Computed values

With r2SCAN meta-GGA, we obtain for Pd14TiV (P4/mmm) a per-atom electron population of the occupied Ti(3d) states of 2.6, a Ti 3d-band center vs. EF (occupied states) of -2.67 eV, a per-atom electron population of the occupied V(3d) states of 3.6, a V 3d-band center vs. EF (occupied states) of -2.06 eV, a per-atom electron population of the occupied Pd(4d) states of 9.3 and a Pd 4d-band center vs. EF (occupied states) of -2.77 eV.
Calculations on Pt2TiZn2 (Cmmm) with r2SCAN meta-GGA yield an absorption cross section per unit volume of a small sphere in water from 400 to 700 nm of 15 μm²/μm³ and an absorption cross section per unit volume of a small sphere in water from 700 to 1350 nm of 5.6 μm²/μm³.
Calculations on BiMg3Sb (P3m1) with r2SCAN+rVV10 yield a B/G of 2.33, a vl of 3.75 km/s, a transverse sound velocity of 1.96 km/s, an average sound speed v_avg of 2.19 km/s, a θD of 218 K and a minimal lattice thermal conductivity (k_min) of 0.48 W/m·K.
With r2SCAN+rVV10, we obtain for Rb3SrCd2Br9 (P-3m1) an electron effective mass m* of 0.31 m₀.
With r2SCAN shifted to the HSE06 gap, we obtain for Ir2O9Sr3 (R-3c) a computed absorption onset energy minus bandgap of 0.01 eV, a direct absorption onset at α = 10 μm⁻¹ of 2.38 eV, a direct absorption coefficient at 589 nm of 0.00 per μm and an ideal solar conversion efficiency of a 0.5 micron thick PV cell without phonon-assisted absorption of 15.7 %.
Calculations on hcp Pt (P63/mmc) with r2SCAN meta-GGA yield a minimum Pt–Pt interatomic distance of 2.73 Å.
With r2SCAN+U shifted to the HSE06 gap, we obtain for F5InMn (C2/c) a refractive index n in the crystallographic c direction at λ = 589 nm of 1.47, a refractive index nb at 589 nm of 1.50 and an index of refraction for 589 nm light polarized perpendicular to the bc-plane of 1.50.
Calculations on PSc4Se2Te (P2/m) with r2SCAN meta-GGA yield a principal EFG component Vzz at the P site of -0.33 ×10²¹ V/m², an asymmetry parameter of the electric field gradient at P of 0.31, a principal EFG component Vzz at the Te site of 4.04 ×10²¹ V/m² and an asymmetry parameter of the electric field gradient at Te of 0.51.
With r2SCAN+rVV10, we obtain for HfTe4V (C2/m) a DOS at EF with SOC of 0.41 per eV per atom.
With r2SCAN meta-GGA, we obtain for Cr2HfS6Sc (R3) a Js of 0.42 T and a spin polarization at the Fermi level of 100 %.
With r2SCAN meta-GGA, we obtain for InMg2Sr6 (Fmmm) a Js of 0.009 T and a spin polarization at the Fermi level of 3 %.
With r2SCAN meta-GGA, we obtain for Ag2Ba3Pd7 (R-3m) a density of states at the Fermi level of 0.20 per eV per atom.
With r2SCAN+rVV10, we obtain for Cl2FRbSn (P2_1/m) an effective mass of electrons along the crystallographic b axis of 0.36 m₀, an effective mass of electrons at an angle of 17° to the crystallographic c axis of 0.96 m₀ and a CB effective mass me* at 17° from the a* direction of 1.9 m₀.
With r2SCAN+U, we obtain for Co3Li3O16P4 (P1) an energy above the hull (EAH) of 43 meV/atom and a calculated density of 3.26 g/cc.
With r2SCAN meta-GGA, we obtain for In4Pd5Ti (P4/mmm) a bulk modulus of 138 GPa.
With r2SCAN meta-GGA, we obtain for Mg5Pd4Zn4 (I4/m) a ρλ product along the least favorable axis of 14.7 ×10⁻¹⁶ Ω m².